Calculated properties

Formula  System  Theory  Remark  Decadic logarithm of the molecular desorption rate constant in s⁻¹ at 150 °C
amorphous SiO₂ with 4.1 OH/nm²  tricarbonyl(trimethylenemethane)ruthenium adsorbed on a full inhibitor layer of CF3COOH (bound by CF3COOH + OH* → C2O2F3* + H2O; 3.4 per nm²), 1.45 nm² cell  transition-state theory on rev-vdW-DF2//r²SCAN+rVV10  not checked against measurements; one patch of a glass that a learned potential made; the slab has a lower form; with estimated vibrations  12.9